Computed values

DFT (PBEsol) run on RbCsMgBrCl3 [I4mm], +3% biaxial strain in the (001) plane finished: energy difference ΔE with respect to the unstrained lattice = 6.775 meV per atom, average in-plane normal stress (+ tensile, − compressive) = 1.164 GPa
PET-MAD-S 1.6 (machine-learned potential) run on YBi3O4Se2 [Amm2, no. 38], +1% biaxial strain parallel to (001) finished: energy difference ΔE with respect to the unstrained lattice = 2.354 meV per atom, average in-plane normal stress (+ tensile, − compressive) = 2.020 GPa
DFT (r2SCAN) run on orthorhombic LaLuO3, under uniaxial strain of +2% in the [100] direction, other dimensions fixed finished: energy difference ΔE with respect to the unstrained lattice = 4.801 meV per atom, σ (uniaxial, tension positive) = 5.182 GPa
rigid-ion Morse (force field) run on SnGeO4 [Pmmm], +1.5% uniaxial strain along [100] finished: energy difference ΔE with respect to the unstrained lattice = 2.767 meV per atom, σ (uniaxial, tension positive) = 5.484 GPa
PET-OMat-S (machine-learned potential) run on Y2AlN3 [Immm, no. 71], +2.4% equibiaxial strain in (010), other strain components zero finished: energy difference ΔE with respect to the unstrained lattice = 17.74 meV per atom, average in-plane normal stress (+ tensile, − compressive) = 8.591 GPa
r2SCAN+rVV10 run on SiP [P-3m1], +2% biaxial strain in the (0001) plane, other dimensions held finished: energy difference ΔE with respect to the unstrained lattice = 10.81 meV per atom, average in-plane normal stress (+ tensile, − compressive) = 4.084 GPa
DFT (r2SCAN) run on Cu4TiTe4 [I-42m, no. 121], under uniaxial strain of +1.5% in the [110] direction, other dimensions fixed finished: energy difference ΔE with respect to the unstrained lattice = 1.622 meV per atom, σ (uniaxial, tension positive) = 1.433 GPa
BEEF-vdW run on stannite-type Cu2ZnSiTe4, +2.4% biaxial strain parallel to (100) finished: energy difference ΔE with respect to the unstrained lattice = 5.831 meV per atom, average in-plane normal stress (+ tensile, − compressive) = 1.371 GPa